First-principles data

Compound & Space group & Functional & Calculated band gap [eV] \\
\hline
tetragonal CGe2Pb4Si & #121 & PBEsol & 0.00 \\
monoclinic GaScInN3 & #10 & HISS & 1.65 \\